## AsFO₄Th (space group C2/m, #12)
r2SCAN with spin–orbit coupling results
SOC-induced valence-band spin splitting: 0.00 meV
k-linear spin-splitting coefficient of the valence band: 0.00 eV Å
CB spin splitting: 0.00 meV
spin-splitting strength α in the conduction band: 0.00 eV Å

## AsFrH (space group C2/m, #12)
r2SCAN with spin–orbit coupling results
SOC-induced valence-band spin splitting: 0.00 meV
k-linear spin-splitting coefficient of the valence band: 0.00 eV Å
CB spin splitting: 0.00 meV
spin-splitting strength α in the conduction band: 0.00 eV Å

## Br₂KLi (space group Cmcm, #63)
r2SCAN with spin–orbit coupling results
SOC-induced valence-band spin splitting: 0.00 meV
k-linear spin-splitting coefficient of the valence band: 0.00 eV Å
CB spin splitting: 0.00 meV
spin-splitting strength α in the conduction band: 0.00 eV Å

## FOY (space group Fddd, #70)
r2SCAN with spin–orbit coupling results
SOC-induced valence-band spin splitting: 0.00 meV
k-linear spin-splitting coefficient of the valence band: 0.00 eV Å
CB spin splitting: 0.00 meV
spin-splitting strength α in the conduction band: 0.00 eV Å

## AtHLi₂O (space group Pnma, #62)
r2SCAN with spin–orbit coupling results
SOC-induced valence-band spin splitting: 0.00 meV
k-linear spin-splitting coefficient of the valence band: 0.00 eV Å
CB spin splitting: 0.00 meV
spin-splitting strength α in the conduction band: 0.00 eV Å

## B₂BaKO₆Y (space group R3m, #160)
r2SCAN with spin–orbit coupling results
SOC-induced valence-band spin splitting: 0.00 meV
CB spin splitting: 0.00 meV

## As₂Cd₂Mg (space group P3̄m1, #164)
r2SCAN with spin–orbit coupling results
SOC-induced valence-band spin splitting: 0.00 meV
k-linear spin-splitting coefficient of the valence band: 0.00 eV Å
CB spin splitting: 0.00 meV
spin-splitting strength α in the conduction band: 0.00 eV Å

## Bi₂O₂S (space group C2/c, #15)
r2SCAN with spin–orbit coupling results
SOC-induced valence-band spin splitting: 0.00 meV
k-linear spin-splitting coefficient of the valence band: 0.00 eV Å
CB spin splitting: 0.00 meV
spin-splitting strength α in the conduction band: 0.00 eV Å